DFT results

When the Ga–Na complex (GaMg–NaMg) in MgO (magnesium oxide) (net charge -1, spin state S = 1/2, defect symmetry ~C2v) is calculated with r2SCAN on HSE06 geometries (remark: this charge is never the stable one), the net spin on all the Ga atoms is 0.38 electrons, the net spin on all the Mg atoms is 0.10 electrons, the net spin on all the Na atoms is 0.00 electrons and the net spin on all the O atoms is 0.51 electrons.